* (101) face of α-cristobalite (SiO₂) bearing 4.9 single silanols (≡Si–OH) per square nanometre, reaction O-Si(SiCl3)Cl2* + OH → O-Si(SiCl3)Cl(OH)* + Cl (ligand's substitution by a radical; following O-H* + Si2Cl6 → O-Si(SiCl3)Cl2* + HCl; the grafted Si is bonded to one O of the surface; SiCl3 = trichlorosilyl), 1.63 nm² supercell: HSE06-D3(BJ)//r²SCAN+rVV10 vacuum-aligned lowest empty level of the slab after reaction and purge of any gaseous product -1.26 eV